Calculated properties

[r²SCAN+rVV10] HfCl₄ adsorbate on a clean InAs(110) substrate, molecular adsorbate, areal density 0.64 nm⁻²: shortest bond from adsorbate Cl to surface In = 2.72 Å, shortest bond from adsorbate Hf to surface As = 2.69 Å, largest change in Hf-Cl bond length on adsorption = 0.193 Å
[HSE06-D3(BJ)//r²SCAN+rVV10] wurtzite CoO(0001) with 5.7 bridging OH per nm² (a model of cobalt's native oxide), reaction [C5H7O2]* + MoCl5 → Cl* + [C5H7O2]MoCl4* at a full inhibitor layer of acetylacetone (enol) (bound by Hacac + OH* → C5H7O2* + H2O; 2.8 per nm²), less one molecule per cell,, 1.40 nm² cell (remark: not checked against measurements; in the adsorbed product the ligand only bridges to the surface; its electronic state is in doubt; other bonds change too): reaction energy (from the separated reactants to the adsorbed products) = -2.77 eV
[r²SCAN with semicore states] InGaZnO₄ (amorphous, quench rate = 270 K/ps), O atom (bonded to 2 In and 1 Ga at 1.92 to 2.12 Å), quenched structure 7, no defects (remark: such values missed their lab check; a learned potential made the glass): quadrupole coupling C_Q of ¹⁷O = -3.74 MHz
[r²SCAN+rVV10] bare, unpassivated (0001) surface of the α polymorph of Al₂O₃, O atom (bonded to H and C) of intact adsorbed HCOOH, coverage 0.73 × 10¹⁴ cm⁻² (remark: at best metastable, as a reacted form is lower): bond length O-H = 0.97 Å, bond length O-C = 1.31 Å, height above the adsorbate-free surface's top heavy atom = 3.7 Å
[r²SCAN on r²SCAN+rVV10 geometries] a free-standing (100) film of 6 cation layers cut from monoclinic (P21/c) HfO2, with 1 NH3 taken up on each face per 27 Å² cell (remark: not checked against measurements): surface energy (mean of both faces, relative to the crystal and free NH3 at 0 K) = 1.0 J/m², energy relative to the bulk monoclinic (P21/c) phase and free NH3 at 0 K = 287.2 meV per cation, energy change from the bare film (per NH3 taken up, negative if favorable) = -1.613 eV
[B2GP-PLYP-D3(BJ)//ωB97X-D3(BJ)] the gas-phase dissociative ionization e⁻ + iBu → CH3CH(CH)CH3⁺ (rearranged) + H + 2 e⁻, parent molecule: isobutyl radical (remark: not checked against measurements): thermochemical threshold energy at 0 K = 10.16 eV
[r²SCAN+rVV10] MeOH adsorbed on fluorinated bixbyite In2O3(111), with 3.4 bridging F per nm², molecular adsorbate, areal density 0.56 nm⁻²: net Bader charge on the adsorbate = 0.05 e, vacuum level shift on adsorption = -0.34 eV
[PBEsol on r²SCAN+rVV10 geometries] substrate-free film of 6 cation layers cut parallel to (101̄0) from a wurtzite-type GaN crystal (P63mc), (2×1) surface cell of 33 Å², 5 H₂O adsorbed per side (remark: not checked against measurements): energy relative to the bulk wurtzite (P63mc) phase and free H2O at 0 K = -263.3 meV per cation
[RPBE on rescaled rev-vdW-DF2 geometries] substitutional Hf at a site 4.6 Å below the W(100) surface (remark: the same calculation in rev-vdW-DF2 missed its lab check on pure metals): substitution energy (Hf taken from solid Hf, W returned to solid W) = 0.24 eV
[r²SCAN] tetragonal niobium arsenide (I4₁md, #109), unsupported 2.36-nm-thick nanosheet with (001) faces, made, 16-atomic-layer slab with different top and bottom surfaces, top terminated by Nb, at 300 K, in-plane transport along the less conducting <100> direction, site-projected within atomic spheres (remark: magnetic here, unlike the bulk, perhaps spuriously): share of the ballistic conductance (layer 7 from the top, Nb) = 6.3 %, share of the ballistic conductance (layer 8 from the top, As) = 0.7 %, share of the ballistic conductance (layer 9 from the top, Nb) = 5.7 %, share of the ballistic conductance (layer 10 from the top, As) = 1.1 %, share of the ballistic conductance (layer 11 from the top, Nb) = 7.2 %, share of the ballistic conductance (layer 12 from the top, As) = 1.2 %
[ωB97M-V/SMD//B3LYP-D4] aqueous cleavage of the Si-O bond of Si(OH)2-O in the ring Si(OH)2O(Si(OH)2O)2 (a cluster model of strained SiO2) by HF2⁻, 3 additional explicit water molecules, 1 M etchant, associative mechanism (remark: this method missed its lab check): electronic energy of the reactant complex relative to the separated reactants = -98.8 kJ/mol, electronic energy of the first transition state relative to the separated reactants (Si-F forms) = -48.5 kJ/mol, electronic energy of the intermediate relative to the separated reactants (adduct) = -73.7 kJ/mol, electronic energy of the second transition state relative to the separated reactants (Si-O breaks and H transfer) = -59.0 kJ/mol, electronic energy of the product complex relative to the separated reactants = -91.0 kJ/mol
[PBEsol (partly with r²SCAN force constants) + T-matrix and Boltzmann transport] cubic boron arsenide, interstitial Na atom, +1 charge state, 1 × 10²⁰ defects per cm³, excluding phonon scattering by free carriers (remark: the same calculation in r2SCAN missed its lab check on dopants that give free carriers): lattice thermal conductivity at 200 K = 248 W/(m K), lattice thermal conductivity at 400 K = 138 W/(m K), lattice thermal conductivity at 600 K = 106 W/(m K)